{"compound": "RhSbS3", "space_group": "Pnma", "system": "Cl incorporated on the S sublattice, site 4c at 0.17 0.25 0.49, in the growth that favours it most", "method": "r²SCAN with HSE06 band edges", "formation energy at the VBM for charge state +1 [eV]": 0.05, "formation energy at the VBM for charge state 0 [eV]": 1.28, "formation energy at the VBM for charge state -1 [eV]": 2.56}
{"compound": "Pd(AsF6)Br", "space_group": "P1", "method": "hybrid DFT (HSE06)", "calculated Eg (monolayer) [eV]": 1.55}
{"compound": "Ba2InAlSe5", "space_group": "Cmc21", "system": "(010) face, outermost layer Se, subsurface Se and Al, from the bulk band edges", "method": "hybrid DFT (HSE06)", "E_vac − E_CBM [eV]": 4.29}
{"compound": "V3C2", "space_group": "R-3c", "system": "(0001) surface, ending in C over 3 V", "method": "DFT (r2SCAN)", "outward relaxation of surface C atoms relative to the slab center [angstrom]": -0.16}
{"compound": "CuTiSn2S5", "space_group": "Cmc21", "system": "(001) face, outermost layer S, subsurface Cu, S and Ti", "method": "r²SCAN+rVV10", "electron work function [eV]": 5.63}
{"compound": "Y2Mo3O12", "space_group": "Pba2", "system": "(001) surface, ending in O over Mo and O, from the bulk band edges", "method": "DFT (r2SCAN)", "ionization potential (IP) [eV]": 9.16}
{"compound": "Bi2Se3", "space_group": "C2/m", "system": "(001) surface, ending in 2 Se over Bi, from the bulk band edges", "method": "hybrid DFT (HSE06)", "ionization potential (IP) [eV]": 6.00}
{"compound": "alpha-Ga2O3", "system": "Cl incorporated on the O sublattice", "method": "hybrid DFT (HSE06)", "remark": "further charges may be stable", "charge-state transition level (0/+) referenced to the VBM [eV]": 4.60, "donor ionization energy (0/+) [eV]": 0.02}